Calculated properties

| formula | space group | theory | remark | energy of mixing from CsLiHgTe2 and RbLiHgTe2 in the Cmme structure [meV/atom] |
|---|---|---|---|---|
| CsRbLi2Hg2Te4 | #35 | HISS+SOC | doubtful: it includes the strain energy of another functional's geometry | 1.096 |